Computed values

## Ta-O bond breaking by HF(aq) in Ta2O5 modeled as a TaO(OH)2-OTaO(OH)2 cluster, with 4 extra explicit water molecules and 1 M etchant, route where the new group first attaches to the metal
LC-ωPBE-D3(BJ)/SMD//B3LYP-D4 results
remark: this method missed its lab check; the vibrations don't confirm a saddle; the metal has fewer neighbors than in many solids, so may react far more easily than its film; the metal may hold too few waters; ωB97M-V's barriers on metals are below measured ones; forms with a further bridge, which can be much lower, were left out
Gibbs energy of activation at 25 °C taken as the largest increase from the reactants or any preceding minimum: 67.4 kJ mol⁻¹
log₁₀(k_TST/s⁻¹) per bond (25 °C, [etchant] = 1 M): 1.0

## CH3OH* dissociation into CH3* and OH* on Ir(211) with 9.1 preadsorbed CO per nm², simulation cell of 1.09 nm² in the surface plane
harmonic transition-state theory on optB88-vdW//rev-vdW-DF2 results
remark: the same calculation in rev-vdW-DF2 missed its lab check on clean surfaces' barriers; only an estimate, as no saddle converged
log10 of the forward rate constant in s⁻¹ at 200 °C: -6.5
log10 of the forward rate constant in s⁻¹ at 300 °C: -3.3
log10 of the forward rate constant in s⁻¹ at 400 °C: -1.0
log10 of the reverse rate constant in s⁻¹ at 300 °C, per site at unit coverages: 0.7
log10 of the probability of reaction per impinging gas molecule at 300 °C, provided the layer does not block it: -14.4

## Al–acac bond scission Al(acac)* → Al* + acac* on the Al/Ru-terminated (110) surface of RuAl, acac: acetylacetonate
harmonic transition-state theory on RPBE//rev-vdW-DF2 results
remark: a much lower path may exist; DFT didn't follow the whole path
log10 of the forward rate constant in s⁻¹ at 200 °C: -13.1
log10 of the forward rate constant in s⁻¹ at 300 °C: -8.9
log10 of the forward rate constant in s⁻¹ at 400 °C: -5.9
log10 of the reverse rate constant in s⁻¹ at 300 °C, per site at unit coverages: 6.7

## substitutional C at the S site in a freestanding 2H-MoS2 monolayer under a compressive biaxial strain of 2%
rev-vdW-DF2 results
remark: such values missed their lab check
E(0/-1) - E_VBM: 1.21 eV
E_CBM - E(0/-1): 0.60 eV
charge-state transition energy E(0/-1) on the absolute vacuum scale: -4.86 eV
E(-1/-2) - E_VBM: 2.39 eV
E_CBM - E(-1/-2): -0.58 eV
charge-state transition energy E(-1/-2) on the absolute vacuum scale: -3.67 eV

## amorphous HfO2 surface with 6.7 OH groups per nm², band of the bend of OH bonded to two Hf (the 3rd highest in wavenumber of 5 such; 2 modes per cell) at the reacting site after the step O-H* + O-HfCl3* → (O)2HfCl2* + HCl (earlier: HfCl4 binds at O-H and loses Cl as HCl), lateral cell size 1.2 nm²
rev-vdW-DF2 results
remark: not checked against measurements; one small patch, and a learned potential made the glass; the product may have lower forms
IR intensity per cell from the dynamic dipole normal to the surface: 11 km/mol

## Sc-terminated ScSi(010) with one Si atom 2.1 Å below the surface replaced by Ru, c < a < b setting
rev-vdW-DF2 results
remark: this method missed its lab check on pure metals; run without spin, though it may be magnetic
E_f(Ru_Si) with respect to solid Ru and Si: 1.19 eV

## interstitial hydrogen in amorphous indium silicon oxide (In:Si = 14:1), realization no. 5 of the 152-atom cell, electron chemical potential at the CBM, atomic reference ½H2
HSE06 results
remark: a learned potential made the glass; not checked against measurements; includes a lasting rearrangement of the glass
formation energy of a hydroxyl with two nearby trapped electrons at the most stable site in charge state -1: 0.47 eV

## gaseous Sc(NCO)3, name: tris(isocyanato)scandium
binary-encounter-Bethe (BEB) theory on G0W0 levels//ωB97X-D3(BJ) results
remark: not checked against measurements
total electron impact ionisation cross-section at 100 eV: 17.0 Å²
total electron impact ionisation cross-section at 200 eV: 14.5 Å²
total electron impact ionisation cross-section at 500 eV: 8.97 Å²
total electron impact ionisation cross-section at 1000 eV: 5.56 Å²

## WO3(001) (monoclinic, clean surface), recoil ejection of WO from the surface, centre-of-mass kick of 13.67 eV on WO along the outward normal, anchored by 5 W-O bonds, W 1.65 Å under the highest atom, 1.08 nm² cell, 0 K, one trajectory, fragment defined as the kicked atoms plus attached ligands, excluding any that came off
r²SCAN molecular dynamics results
remark: may be off, as the trajectory didn't conserve energy well
F_max, restoring force on the departing fragment: 8.29 eV/Å
Δz at F_max for the departing fragment: 0.95 Å

## ferroelectric o-phase (Pca21) ZrO2 (111) layer between two grounded Ru (0001) contacts, 6 cation planes thick, hcp Ru strained to fit the film, abrupt single-domain model, polarization counted from cubic fluorite, with 1/2 N added for each outermost cation at its top interface, polarized away from the top interface
PBEsol with a finer k-mesh on r²SCAN+rVV10 geometries results
remark: not checked against measurements; includes any change in the interface's reconstruction
energy change on adding nitrogen to the stoichiometric interface from N2 at 0 K, no correction applied: -0.51 eV per N added

## Mo (molybdenum) (space group Im-3m), interstitial B paired with Ti substituting for Mo, 108-site supercell, pair separation 2.23 Å, 2 common host neighbors, B coordinated by 5 Mo
r²SCAN results
nearest B–Mo separation: 1.98 Å

## rock salt magnesium oxide, Zr_{Mg}, charge 0, spin 1, about D4h symmetry, nucleus: Mg with 6 O at 2.10 to 2.13 Å, 3.0 Å from the atom with the most spin, mean of 8 alike
PBEsol on HSE06 geometries results
remark: a mean over unlike nuclei or directions; the isotropic part lacks core polarization
A_iso(²⁵Mg): -0.94 MHz
anisotropic ²⁵Mg hyperfine coupling constant b (A∥ = a + 2b): -0.18 MHz